Calculated properties

At the ωB97M-V/SMD//B3LYP-D4 with 12 explicit outer waters and a learned potential's vibrations level, the aqueous conversion of [Zn(C4H13N3)(H2O)3]²⁺ (octahedral, singlet, ligand bound by 3 amine N) to [Zn(C4H13N3)(H2O)2]²⁺ (trigonal bipyramidal, singlet, ligand bound by 3 amine N) (balanced by liquid water; ligand, in any protonation state: diethylenetriamine) (remark: not checked against measurements; unsure by about 10 kJ/mol) shows a standard free energy change ΔG° at 25 °C of 4.0 kJ mol⁻¹.
At the G0W0@r²SCAN + r²SCAN relaxation energies level, a substitutional rhenium impurity at the beryllium site in wurtzite BeO (remark: spin-orbit coupling matters here, and is left out; less sure for a partly filled d or f shell; an unsure finite-size correction; a charge may not be stable; the host's gap may be too narrow; not converged with the cell's size; not checked against measurements) shows a (−4/−5) transition level above the valence band of 9.87 eV.
According to r²SCAN ΔSCF on r²SCAN+rVV10 geometries, a C atom (bonded to 2 H, C and Zn, and to Al of the surface) of intact adsorbed ZnEt2 on bare, unpassivated amorphous Al2O3 (surface coverage 0.90 nm⁻²) (remark: not checked against measurements; one small patch, and a learned potential made the glass; at best metastable, as a reacted form is lower; a bond of the surface opens) has a C 1s CLS relative to C bonded to 2 H, C and Zn in gas-phase DEZ of 0.28 eV, an initial-state C 1s CLS relative to C bonded to 2 H, C and Zn in gas-phase DEZn of 1.15 eV and a final-state (screening) part of the C 1s shift (relative to C bonded to 2 H, C and Zn in gaseous ZnEt2) of -0.87 eV.
According to ωB97M-V//ωB97X-D3(BJ), gaseous Mo(C2H5)2Cl2 (remark: the singlet is spin-contaminated, so the true gap may be twice this) has an ES − ET of 35.8 kJ mol⁻¹.